Relaxed structures from a DFT study of Nb on Ag's site at the 1/2⟨110⟩ edge dislocation in Ag (Fm-3m)

They can include metastable forms and reference structures, such as a clean host or a free molecule. Learned potentials proposed many of the starting structures, and made any amorphous part.

The defect in the dipole's cell (Ag743Nb), relaxed in PBEsol with the first 506 atoms held:
744
Lattice="44.7243 0 0 0.0742 28.0606 2.4825 0 0 9.93" pbc="T T T"
Ag 2.851 1.278 0.74
Ag 17.828 1.309 0.727
Ag 5.831 1.37 0.713
Ag 8.823 1.406 0.7
Ag 11.834 1.407 0.698
Ag 14.84 1.382 0.706
Ag 21.371 8.113 0.733
Ag 41.619 1.02 0.801
Ag 44.594 1.149 0.772
Ag 2.205 8.219 0.763
Ag 18.615 8.267 0.823
Ag 4.942 8.344 0.886
Ag 15.89 8.344 0.969
Ag 7.666 8.354 1.034
Ag 10.408 8.318 1.119
Ag 13.159 8.323 1.093
Ag 7.291 3.689 1.427
Ag 10.323 3.689 1.405
Ag 13.361 3.683 1.412
Ag 16.388 3.652 1.448
Ag 1.283 3.509 1.516
Ag 19.396 3.549 1.497
Ag 4.277 3.631 1.471
Ag 28.517 10.221 1.529
Ag 31.339 10.193 1.513
Ag 34.165 10.188 1.512
Ag 36.99 10.206 1.524
Ag 39.812 10.262 1.542
Ag 40.073 3.27 1.574
Ag 43.03 3.377 1.551
Ag 25.702 10.288 1.553
Ag 22.903 10.407 1.585
Ag 42.62 10.367 1.566
Ag 0.684 10.513 1.605
Ag 20.121 10.562 1.635
Ag 39.712 17.345 1.584
Ag 3.462 10.659 1.667
Ag 6.243 10.733 1.748
Ag 17.342 10.686 1.708
Ag 42.49 17.479 1.653
Ag 0.55 17.631 1.697
Ag 3.353 17.748 1.724
Ag 20.268 17.665 1.696
Ag 6.171 17.817 1.743
Ag 14.646 17.824 1.748
Ag 17.464 17.769 1.726
Ag 9.02 10.729 1.817
Ag 11.79 10.718 1.832
Ag 14.562 10.723 1.789
Ag 8.997 17.844 1.758
Ag 11.822 17.844 1.761
Ag 8.808 5.973 2.09
Ag 11.844 5.965 2.076
Ag 14.892 5.957 2.115
Ag 17.975 5.896 2.209
Ag 5.738 5.956 2.161
Ag 41.464 5.625 2.344
Ag 44.409 5.737 2.311
Ag 21.005 5.773 2.288
Ag 2.676 5.865 2.253
Ag 32.761 12.556 2.338
Ag 38.542 5.545 2.361
Ag 27.154 12.611 2.386
Ag 29.958 12.569 2.353
Ag 35.565 12.558 2.35
Ag 38.371 12.588 2.378
Ag 24.356 12.707 2.422
Ag 41.173 12.672 2.41
Ag 43.964 12.809 2.443
Ag 7.437 27.154 2.445
Ag 10.408 27.176 2.444
Ag 13.383 27.163 2.445
Ag 21.567 12.853 2.458
Ag 2.026 12.96 2.481
Ag 18.78 12.996 2.5
Ag 4.818 13.067 2.527
Ag 40.976 19.775 2.482
Ag 43.249 26.849 2.509
Ag 1.503 26.981 2.479
Ag 4.472 27.089 2.455
Ag 16.354 27.112 2.452
Ag 7.614 13.105 2.576
Ag 10.404 13.104 2.605
Ag 13.193 13.098 2.594
Ag 15.985 13.076 2.55
Ag 43.745 19.926 2.555
Ag 1.839 20.052 2.575
Ag 4.688 20.14 2.578
Ag 18.983 20.08 2.573
Ag 7.549 20.188 2.581
Ag 10.413 20.203 2.584
Ag 13.275 20.193 2.583
Ag 16.134 20.155 2.579
Ag 1.36 1.215 3.238
Ag 4.34 1.331 3.207
Ag 19.32 1.252 3.226
Ag 7.325 1.394 3.187
Ag 10.328 1.41 3.181
Ag 13.339 1.399 3.183
Ag 16.335 1.353 3.197
Ag 31.307 7.837 3.17
Ag 34.17 7.833 3.171
Ag 25.595 7.933 3.179
Ag 28.447 7.867 3.174
Ag 37.033 7.854 3.174
Ag 39.893 7.911 3.177
Ag 22.768 8.042 3.195
Ag 42.737 8.008 3.181
Ag 0.821 8.142 3.21
Ag 36.953 14.933 3.188
Ag 39.749 14.986 3.238
Ag 43.105 1.082 3.269
Ag 19.987 8.192 3.252
Ag 3.578 8.291 3.299
Ag 42.539 15.107 3.282
Ag 0.601 15.26 3.319
Ag 20.211 15.298 3.324
Ag 17.251 8.322 3.375
Ag 6.304 8.363 3.445
Ag 3.395 15.386 3.351
Ag 17.415 15.407 3.36
Ag 6.198 15.457 3.383
Ag 9.004 15.478 3.409
Ag 11.808 15.476 3.415
Ag 14.612 15.46 3.395
Ag 0.195 22.325 3.434
Ag 3.134 22.431 3.405
Ag 6.052 22.502 3.391
Ag 8.961 22.537 3.387
Ag 11.866 22.54 3.388
Ag 14.774 22.515 3.392
Ag 17.692 22.455 3.404
Ag 14.527 8.338 3.522
Ag 41.941 22.197 3.485
Ag 9.034 8.334 3.572
Ag 11.785 8.315 3.603
Ag 5.781 3.67 3.93
Ag 8.806 3.692 3.894
Ag 11.843 3.686 3.887
Ag 14.876 3.675 3.91
Ag 41.549 3.32 4.047
Ag 44.516 3.442 4.017
Ag 2.778 3.575 3.977
Ag 17.894 3.609 3.955
Ag 27.108 10.249 4.022
Ag 29.928 10.204 4.002
Ag 32.752 10.188 3.993
Ag 35.578 10.193 3.999
Ag 38.402 10.228 4.015
Ag 24.3 10.341 4.05
Ag 41.218 10.309 4.035
Ag 44.016 10.436 4.065
Ag 21.511 10.482 4.09
Ag 2.073 10.59 4.115
Ag 41.101 17.405 4.104
Ag 18.733 10.634 4.151
Ag 4.852 10.708 4.189
Ag 15.952 10.715 4.233
Ag 43.88 17.557 4.16
Ag 1.949 17.695 4.195
Ag 18.868 17.723 4.195
Ag 4.76 17.789 4.216
Ag 7.584 17.835 4.234
Ag 10.41 17.846 4.244
Ag 13.234 17.837 4.239
Ag 16.056 17.802 4.22
Ag 43.327 24.556 4.23
Ag 1.575 24.684 4.197
Ag 4.529 24.784 4.176
Ag 7.472 24.844 4.168
Ag 16.298 24.805 4.175
Ag 10.412 24.866 4.168
Ag 13.353 24.854 4.169
Ag 7.633 10.738 4.27
Ag 10.406 10.721 4.314
Ag 13.175 10.72 4.3
Ag 16.433 5.937 4.64
Ag 7.278 5.972 4.6
Ag 10.327 5.968 4.559
Ag 13.363 5.963 4.571
Ag 19.499 5.839 4.736
Ag 4.199 5.92 4.693
Ag 37.086 5.52 4.848
Ag 40.001 5.581 4.837
Ag 22.495 5.708 4.795
Ag 42.932 5.678 4.812
Ag 1.173 5.801 4.769
Ag 31.359 12.56 4.825
Ag 34.163 12.555 4.823
Ag 36.968 12.568 4.845
Ag 28.556 12.584 4.85
Ag 39.773 12.623 4.877
Ag 25.754 12.651 4.886
Ag 42.57 12.736 4.909
Ag 22.96 12.776 4.922
Ag 0.633 12.886 4.944
Ag 2.988 27.04 4.948
Ag 5.954 27.127 4.931
Ag 14.869 27.143 4.93
Ag 17.839 27.069 4.942
Ag 8.922 27.17 4.926
Ag 11.896 27.174 4.927
Ag 20.174 12.93 4.96
Ag 3.421 13.022 4.986
Ag 17.383 13.045 5.007
Ag 6.216 13.094 5.035
Ag 42.354 19.851 5.01
Ag 41.759 26.784 5.008
Ag 44.739 26.916 4.976
Ag 9.01 13.107 5.078
Ag 11.798 13.101 5.087
Ag 14.588 13.092 5.058
Ag 0.425 19.994 5.052
Ag 3.261 20.101 5.06
Ag 17.561 20.123 5.059
Ag 6.118 20.168 5.062
Ag 8.981 20.199 5.065
Ag 11.844 20.201 5.067
Ag 14.705 20.178 5.064
Ag 44.594 1.149 5.736
Ag 2.851 1.278 5.705
Ag 17.828 1.309 5.692
Ag 5.831 1.37 5.678
Ag 8.823 1.406 5.665
Ag 11.834 1.407 5.663
Ag 14.84 1.382 5.671
Ag 29.877 7.848 5.654
Ag 32.739 7.832 5.652
Ag 35.602 7.84 5.655
Ag 27.019 7.895 5.659
Ag 38.464 7.878 5.658
Ag 24.177 7.982 5.667
Ag 41.318 7.954 5.66
Ag 21.371 8.113 5.698
Ag 44.147 8.07 5.673
Ag 2.206 8.219 5.728
Ag 38.352 14.95 5.695
Ag 41.145 15.039 5.744
Ag 41.619 1.02 5.766
Ag 18.615 8.267 5.788
Ag 21.605 15.224 5.789
Ag 43.932 15.184 5.784
Ag 1.997 15.329 5.818
Ag 4.796 15.429 5.849
Ag 18.814 15.36 5.824
Ag 4.942 8.344 5.851
Ag 15.89 8.344 5.934
Ag 16.013 15.44 5.86
Ag 7.601 15.472 5.88
Ag 10.407 15.479 5.898
Ag 13.21 15.471 5.89
Ag 43.437 22.262 5.939
Ag 1.668 22.382 5.9
Ag 4.594 22.471 5.879
Ag 7.507 22.523 5.871
Ag 10.414 22.542 5.87
Ag 13.32 22.531 5.872
Ag 16.231 22.489 5.879
Ag 7.666 8.354 5.999
Ag 10.408 8.318 6.084
Ag 13.159 8.323 6.058
Ag 4.277 3.631 6.436
Ag 7.291 3.689 6.392
Ag 10.324 3.689 6.37
Ag 13.361 3.683 6.378
Ag 16.388 3.652 6.413
Ag 40.073 3.27 6.54
Ag 43.03 3.377 6.516
Ag 1.283 3.509 6.481
Ag 19.396 3.549 6.462
Ag 28.517 10.221 6.494
Ag 31.34 10.193 6.478
Ag 34.165 10.188 6.477
Ag 36.99 10.206 6.489
Ag 25.702 10.289 6.518
Ag 39.812 10.262 6.507
Ag 42.62 10.367 6.531
Ag 39.712 17.345 6.549
Ag 22.903 10.407 6.55
Ag 0.684 10.512 6.57
Ag 20.121 10.562 6.6
Ag 3.462 10.659 6.632
Ag 42.49 17.479 6.618
Ag 8.942 24.859 6.65
Ag 6.243 10.733 6.713
Ag 17.343 10.687 6.673
Ag 0.55 17.631 6.662
Ag 3.353 17.748 6.689
Ag 20.268 17.665 6.661
Ag 6.171 17.817 6.708
Ag 8.997 17.844 6.723
Ag 11.822 17.844 6.725
Ag 14.646 17.824 6.713
Ag 17.464 17.769 6.691
Ag 41.834 24.489 6.733
Ag 0.092 24.622 6.695
Ag 3.054 24.738 6.667
Ag 6.001 24.819 6.653
Ag 14.825 24.834 6.654
Ag 17.773 24.765 6.664
Ag 11.883 24.864 6.651
Ag 9.02 10.73 6.781
Ag 11.79 10.718 6.797
Ag 14.563 10.723 6.754
Ag 11.843 5.965 7.041
Ag 5.738 5.956 7.126
Ag 8.807 5.973 7.055
Ag 14.893 5.957 7.08
Ag 2.676 5.865 7.218
Ag 17.974 5.896 7.174
Ag 38.542 5.546 7.326
Ag 41.464 5.625 7.309
Ag 44.409 5.737 7.276
Ag 21.005 5.773 7.252
Ag 29.958 12.569 7.318
Ag 32.761 12.556 7.303
Ag 35.565 12.558 7.314
Ag 38.371 12.589 7.343
Ag 27.154 12.611 7.351
Ag 24.356 12.707 7.386
Ag 41.173 12.673 7.375
Ag 43.964 12.809 7.408
Ag 21.567 12.853 7.423
Ag 2.026 12.96 7.446
Ag 40.976 19.775 7.447
Ag 1.503 26.981 7.444
Ag 4.472 27.089 7.42
Ag 16.354 27.112 7.416
Ag 7.437 27.154 7.41
Ag 10.408 27.176 7.409
Ag 13.383 27.163 7.411
Ag 18.78 12.996 7.465
Ag 4.818 13.067 7.492
Ag 7.614 13.105 7.541
Ag 15.985 13.076 7.515
Ag 43.745 19.926 7.52
Ag 1.839 20.052 7.54
Ag 4.688 20.14 7.543
Ag 18.983 20.08 7.538
Ag 7.549 20.188 7.546
Ag 10.413 20.203 7.549
Ag 13.275 20.193 7.548
Ag 16.134 20.155 7.544
Ag 43.249 26.849 7.474
Ag 10.404 13.104 7.57
Ag 13.192 13.098 7.559
Ag 10.327 1.41 8.146
Ag 13.339 1.398 8.148
Ag 31.307 7.837 8.135
Ag 34.17 7.833 8.136
Ag 25.595 7.933 8.144
Ag 28.447 7.867 8.139
Ag 37.033 7.854 8.139
Ag 39.893 7.911 8.141
Ag 42.737 8.008 8.146
Ag 43.105 1.082 8.234
Ag 1.36 1.215 8.203
Ag 4.34 1.331 8.172
Ag 19.32 1.252 8.191
Ag 7.325 1.394 8.152
Ag 16.335 1.353 8.162
Ag 22.768 8.043 8.16
Ag 0.821 8.142 8.175
Ag 19.987 8.192 8.217
Ag 36.954 14.932 8.153
Ag 39.749 14.986 8.203
Ag 42.539 15.107 8.247
Ag 3.578 8.291 8.264
Ag 17.251 8.322 8.34
Ag 0.601 15.26 8.284
Ag 20.211 15.298 8.289
Ag 3.395 15.386 8.316
Ag 17.414 15.407 8.325
Ag 6.198 15.457 8.348
Ag 6.304 8.363 8.41
Ag 9.004 15.478 8.374
Ag 11.808 15.476 8.38
Ag 14.612 15.46 8.36
Ag 41.941 22.198 8.45
Ag 0.196 22.325 8.399
Ag 3.134 22.43 8.37
Ag 6.052 22.502 8.356
Ag 8.961 22.537 8.352
Ag 11.866 22.54 8.353
Ag 14.774 22.515 8.357
Ag 17.692 22.455 8.369
Ag 9.034 8.333 8.537
Ag 14.527 8.338 8.487
Ag 11.785 8.315 8.568
Ag 2.778 3.575 8.942
Ag 17.894 3.609 8.92
Ag 5.782 3.67 8.895
Ag 8.805 3.692 8.86
Ag 11.843 3.686 8.852
Ag 14.877 3.675 8.874
Ag 41.55 3.319 9.012
Ag 44.516 3.442 8.982
Ag 27.108 10.249 8.987
Ag 29.928 10.204 8.967
Ag 32.752 10.188 8.958
Ag 35.578 10.193 8.964
Ag 38.402 10.228 8.98
Ag 24.3 10.341 9.015
Ag 41.218 10.309 9
Ag 44.016 10.436 9.03
Ag 21.51 10.483 9.055
Ag 2.073 10.59 9.08
Ag 18.732 10.634 9.116
Ag 41.101 17.405 9.068
Ag 43.88 17.557 9.124
Ag 4.529 24.783 9.141
Ag 7.472 24.844 9.133
Ag 16.298 24.805 9.14
Ag 10.413 24.866 9.133
Ag 13.353 24.854 9.134
Ag 4.852 10.708 9.154
Ag 7.633 10.737 9.235
Ag 15.952 10.715 9.198
Ag 1.949 17.695 9.159
Ag 18.868 17.723 9.159
Ag 4.761 17.789 9.18
Ag 7.584 17.835 9.198
Ag 10.41 17.847 9.208
Ag 13.234 17.837 9.203
Ag 16.056 17.802 9.184
Ag 43.327 24.556 9.195
Ag 1.575 24.684 9.162
Ag 10.405 10.721 9.279
Ag 13.175 10.721 9.265
Ag 10.328 5.968 9.524
Ag 13.363 5.963 9.535
Ag 16.434 5.937 9.606
Ag 7.278 5.973 9.566
Ag 1.173 5.801 9.734
Ag 19.5 5.839 9.701
Ag 4.199 5.92 9.658
Ag 37.086 5.52 9.813
Ag 40.001 5.581 9.802
Ag 22.495 5.708 9.76
Ag 42.932 5.678 9.777
Ag 28.556 12.584 9.816
Ag 31.36 12.56 9.79
Ag 34.163 12.555 9.788
Ag 36.968 12.568 9.81
Ag 39.773 12.623 9.842
Ag 25.754 12.651 9.851
Ag 42.57 12.736 9.874
Ag 22.961 12.776 9.887
Ag 0.633 12.886 9.909
Ag 20.174 12.93 9.925
Ag 44.739 26.916 9.94
Ag 2.988 27.04 9.912
Ag 5.954 27.127 9.895
Ag 14.869 27.143 9.894
Ag 17.839 27.069 9.906
Ag 8.921 27.17 9.89
Ag 11.896 27.174 9.892
Ag 3.421 13.022 9.951
Ag 17.383 13.045 9.972
Ag 6.216 13.094 10
Ag 9.01 13.106 10.043
Ag 14.588 13.092 10.023
Ag 42.354 19.851 9.974
Ag 0.425 19.994 10.016
Ag 3.261 20.101 10.024
Ag 17.561 20.123 10.023
Ag 6.118 20.168 10.026
Ag 8.981 20.199 10.029
Ag 11.844 20.201 10.031
Ag 14.705 20.178 10.028
Ag 41.759 26.784 9.972
Ag 11.798 13.101 10.052
Ag 29.877 7.848 10.619
Ag 32.739 7.832 10.617
Ag 35.602 7.84 10.62
Ag 27.019 7.895 10.624
Ag 38.464 7.878 10.623
Ag 24.177 7.982 10.632
Ag 41.318 7.954 10.625
Ag 44.147 8.07 10.638
Ag 38.352 14.95 10.66
Ag 41.145 15.039 10.708
Ag 43.932 15.184 10.748
Ag 21.605 15.224 10.753
Ag 1.997 15.329 10.782
Ag 4.796 15.429 10.813
Ag 16.014 15.439 10.824
Ag 18.814 15.36 10.788
Ag 7.601 15.472 10.844
Ag 4.595 22.471 10.843
Ag 7.507 22.523 10.835
Ag 10.414 22.542 10.834
Ag 13.32 22.531 10.836
Ag 16.231 22.489 10.843
Ag 10.406 15.479 10.862
Ag 13.21 15.471 10.854
Ag 43.437 22.262 10.903
Ag 1.668 22.382 10.864
Ag 3.054 24.739 11.631
Ag 6.002 24.819 11.617
Ag 14.825 24.834 11.618
Ag 17.773 24.765 11.628
Ag 8.943 24.859 11.614
Ag 11.883 24.864 11.615
Ag 41.834 24.489 11.697
Ag 0.092 24.622 11.659
Ag 29.738 0.887 0.828
Ag 32.72 0.868 0.832
Ag 35.685 0.869 0.827
Ag 38.65 0.921 0.82
Ag 26.761 0.955 0.821
Ag 23.794 1.053 0.793
Ag 20.814 1.186 0.76
Ag 22.384 3.412 1.539
Ag 28.305 3.214 1.583
Ag 31.247 3.174 1.587
Ag 34.194 3.179 1.589
Ag 37.128 3.199 1.586
Ag 25.347 3.303 1.569
Ag 25.831 17.371 1.584
Ag 23.055 17.517 1.652
Ag 32.777 19.709 2.144
Ag 30.029 19.699 2.204
Ag 35.52 19.694 2.201
Ag 23.97 5.654 2.333
Ag 27.303 19.69 2.347
Ag 38.247 19.676 2.343
Ag 29.82 5.514 2.361
Ag 32.725 5.492 2.365
Ag 35.635 5.506 2.369
Ag 26.906 5.562 2.353
Ag 24.575 19.809 2.479
Ag 40.269 26.725 2.539
Ag 25.293 26.754 2.536
Ag 22.307 26.884 2.501
Ag 19.325 27.015 2.47
Ag 21.803 19.961 2.552
Ag 31.271 26.637 2.579
Ag 34.283 26.622 2.573
Ag 37.285 26.648 2.563
Ag 28.279 26.673 2.568
Ag 28.583 14.948 3.191
Ag 31.374 14.934 3.154
Ag 34.162 14.928 3.151
Ag 25.788 15.014 3.242
Ag 28.252 0.908 3.309
Ag 31.226 0.867 3.313
Ag 34.199 0.859 3.31
Ag 37.168 0.89 3.309
Ag 25.283 0.993 3.289
Ag 40.134 0.966 3.294
Ag 22.304 1.118 3.262
Ag 22.998 15.145 3.287
Ag 20.633 22.358 3.43
Ag 23.613 22.232 3.48
Ag 26.656 22.113 3.566
Ag 29.727 22.076 3.627
Ag 38.889 22.092 3.571
Ag 32.774 22.062 3.676
Ag 35.812 22.061 3.654
Ag 30.001 17.311 3.95
Ag 32.772 17.313 3.92
Ag 35.543 17.302 3.948
Ag 23.872 3.347 4.039
Ag 20.892 3.482 4.002
Ag 27.222 17.33 4.028
Ag 38.322 17.309 4.024
Ag 29.777 3.196 4.064
Ag 32.72 3.171 4.07
Ag 35.657 3.179 4.07
Ag 38.6 3.23 4.064
Ag 26.829 3.253 4.059
Ag 24.442 17.438 4.103
Ag 21.663 17.595 4.159
Ag 22.225 24.591 4.226
Ag 19.253 24.715 4.191
Ag 31.246 24.349 4.339
Ag 34.297 24.342 4.335
Ag 28.239 24.371 4.314
Ag 37.326 24.351 4.321
Ag 40.337 24.426 4.272
Ag 25.217 24.457 4.258
Ag 31.398 19.71 4.646
Ag 34.149 19.713 4.642
Ag 36.886 19.674 4.748
Ag 28.364 5.532 4.843
Ag 31.273 5.498 4.849
Ag 34.18 5.496 4.849
Ag 25.441 5.604 4.828
Ag 28.663 19.685 4.756
Ag 25.939 19.738 4.901
Ag 39.61 19.711 4.901
Ag 23.194 19.887 5.006
Ag 20.398 20.026 5.048
Ag 26.782 26.703 5.035
Ag 38.778 26.68 5.035
Ag 23.799 26.817 5.002
Ag 20.815 26.953 4.966
Ag 29.773 26.647 5.056
Ag 32.78 26.624 5.058
Ag 35.787 26.63 5.053
Ag 32.768 14.93 5.63
Ag 35.557 14.929 5.649
Ag 20.812 1.186 5.726
Ag 29.979 14.938 5.65
Ag 27.185 14.971 5.7
Ag 24.392 15.074 5.749
Ag 26.769 0.946 5.783
Ag 29.738 0.884 5.786
Ag 32.712 0.86 5.794
Ag 35.683 0.868 5.793
Ag 38.652 0.922 5.786
Ag 23.797 1.051 5.759
Ag 22.112 22.297 5.934
Ag 19.157 22.411 5.897
Ag 40.426 22.137 6.005
Ag 25.125 22.168 5.999
Ag 28.203 22.088 6.093
Ag 31.254 22.071 6.148
Ag 37.35 22.067 6.102
Ag 34.286 22.065 6.152
Ag 31.387 17.309 6.411
Ag 34.156 17.313 6.408
Ag 28.306 3.213 6.546
Ag 31.246 3.173 6.55
Ag 25.352 3.296 6.533
Ag 22.385 3.412 6.503
Ag 28.612 17.307 6.47
Ag 36.931 17.297 6.464
Ag 34.189 3.172 6.553
Ag 37.128 3.2 6.55
Ag 25.833 17.375 6.551
Ag 23.055 17.516 6.617
Ag 23.723 24.522 6.725
Ag 20.736 24.657 6.689
Ag 32.785 24.346 6.831
Ag 35.809 24.342 6.817
Ag 26.713 24.404 6.776
Ag 29.742 24.354 6.818
Ag 38.834 24.379 6.779
Ag 32.773 19.722 7.109
Ag 30.028 19.706 7.164
Ag 35.522 19.693 7.167
Ag 29.819 5.511 7.328
Ag 32.725 5.49 7.331
Ag 35.633 5.503 7.332
Ag 26.906 5.56 7.319
Ag 23.972 5.651 7.296
Ag 27.303 19.701 7.309
Ag 38.247 19.676 7.308
Ag 24.572 19.808 7.446
Ag 19.326 27.015 7.436
Ag 21.802 19.961 7.515
Ag 31.275 26.629 7.542
Ag 34.285 26.624 7.539
Ag 37.287 26.648 7.528
Ag 28.277 26.665 7.531
Ag 40.269 26.726 7.505
Ag 25.293 26.754 7.502
Ag 22.306 26.885 7.466
Ag 31.374 14.93 8.119
Ag 34.164 14.926 8.115
Ag 22.303 1.119 8.223
Ag 28.582 14.945 8.158
Ag 25.787 15.013 8.207
Ag 28.254 0.907 8.271
Ag 31.224 0.865 8.275
Ag 34.199 0.86 8.277
Ag 37.17 0.891 8.272
Ag 25.283 0.994 8.256
Ag 40.135 0.966 8.26
Ag 22.998 15.147 8.252
Ag 23.611 22.232 8.444
Ag 20.63 22.357 8.396
Ag 26.654 22.12 8.525
Ag 38.893 22.091 8.537
Ag 29.735 22.066 8.619
Ag 32.773 22.069 8.641
Ag 35.813 22.061 8.617
Ag 30.002 17.309 8.911
Ag 32.775 17.308 8.882
Ag 35.543 17.302 8.913
Ag 26.832 3.248 9.024
Ag 29.777 3.193 9.032
Ag 32.717 3.166 9.035
Ag 35.659 3.181 9.034
Ag 38.6 3.231 9.029
Ag 23.87 3.35 9.002
Ag 20.891 3.482 8.967
Ag 27.222 17.329 8.989
Ag 38.322 17.308 8.989
Ag 24.443 17.439 9.069
Ag 21.663 17.594 9.123
Ag 40.337 24.427 9.238
Ag 25.214 24.458 9.242
Ag 22.226 24.591 9.185
Ag 19.252 24.715 9.157
Ag 31.249 24.346 9.312
Ag 34.299 24.342 9.32
Ag 28.241 24.368 9.285
Ag 37.326 24.351 9.28
Ag 31.401 19.702 9.603
Ag 34.149 19.714 9.607
Ag 28.666 19.677 9.714
Ag 36.887 19.673 9.714
Ag 28.364 5.532 9.808
Ag 31.274 5.498 9.813
Ag 34.178 5.493 9.813
Ag 25.442 5.601 9.791
Ag 25.943 19.741 9.867
Ag 39.61 19.71 9.866
Ag 20.817 26.951 9.933
Ag 23.194 19.885 9.971
Ag 20.399 20.026 10.013
Ag 29.774 26.639 10.029
Ag 32.784 26.626 10.021
Ag 35.786 26.631 10.018
Ag 26.78 26.705 9.998
Ag 38.776 26.679 10.001
Ag 23.801 26.817 9.967
Ag 29.979 14.938 10.615
Ag 32.768 14.932 10.595
Ag 35.559 14.924 10.613
Ag 27.185 14.973 10.664
Ag 24.391 15.072 10.714
Ag 22.114 22.297 10.899
Ag 19.157 22.411 10.863
Ag 40.428 22.138 10.972
Ag 25.125 22.173 10.966
Ag 28.191 22.08 11.052
Ag 31.257 22.06 11.113
Ag 34.288 22.067 11.121
Ag 37.35 22.067 11.065
Ag 28.614 17.31 11.432
Ag 31.387 17.313 11.374
Ag 34.16 17.303 11.373
Ag 36.931 17.298 11.43
Ag 26.753 24.406 11.743
Ag 38.834 24.378 11.743
Ag 23.715 24.523 11.693
Ag 20.735 24.657 11.652
Ag 32.743 24.345 11.796
Ag 35.818 24.342 11.783
Nb 29.743 24.353 11.778
